DFT results

tetragonal TiSiO₄ (titanium orthosilicate) (I-4); DFT-PBEsol; crystal density 1.880 g cm⁻³; mean NN distance 1.655 Å; lattice constant a 5.591 Å; cell parameter along the c axis 7.908 Å